Simulation summary

Task: estimate the PET-OMat-S (machine-learned potential) result for SnGeSe$_2$ in Cm (remark: doubtful: it includes the strain energy of another functional's geometry).
Answer: formation energy from the elements -0.25 eV per atom

Task: estimate the r2SCAN meta-GGA result for gallium tin antimonide (GaSnSb) in P-3m1 (+3% [1-100] uniaxial strain).
Answer: lowest q = 0 optical phonon frequency ν$_{opt}$ (minus sign if imaginary) 31.75 1/cm

Task: estimate the HISS result for VNi6Bi in P4/mmm (-1% biaxial strain in the (001) plane).
Answer: electronic density of states near the Fermi level (within about 0.2 eV) 0.456 states/eV per atom, ΔE vs. the undeformed cell 1.824 meV per atom and mean in-plane normal stress in the tension-positive convention -2.559 GPa

Q: What does mBEEF give for intermetallic MgPt$_2$In in Fm-3m?
A: The formation energy from the elements is -0.72 eV per atom.

Q: What does DFT (PBEsol) give for lithium potassium palladium hydride (LiKPdH$_2$) in I4mm?
A: The formation energy from the elements is -0.26 eV per atom.

Task: estimate the PET-OMat-S (machine-learned potential) result for Zr2Ni2Sn in Cmmm.
Answer: formation energy from the elements -0.57 eV per atom

Q: What does r2SCAN meta-GGA give for intermetallic MgPdGa in P-6m2 (remark: without LO-TO splitting)?
A: The highest optical phonon frequency at Γ is 240 1/cm.

Q: What does HSE06 hybrid DFT give for HgMg$_2$S$_2$Se in R3m?
A: The highest Γ-point phonon frequency of the simulation cell is 340.9 1/cm.

Task: estimate the rVV10 result for ZrSeS in Cm.
Answer: atomic volume 25.0 Å3/atom

Task: estimate the PBEsol+D3(BJ) result for Ba$_2$CaSnSe$_2$S$_2$ in P2/m (remark: doubtful: it includes the strain energy of another functional's geometry).
Answer: formation energy referenced to the P2/m phases of Ba$_2$CaSnSe$_4$ and Ba$_2$CaSnS$_4$ 16.22 meV per atom

Q: What does r2SCAN meta-GGA give for AgCuCdSiSe$_4$ in I-4 (+3.6% [110] uniaxial strain, lateral dimensions fixed) (remark: without LO-TO splitting)?
A: The highest optical phonon frequency at Γ is 383 1/cm.

Q: What does Stillinger-Weber (force field) give for cadmium mercury sulfide (Cd$_7$HgS$_8$) in P3m1?
A: The atomic volume is 24.9 Å3/atom.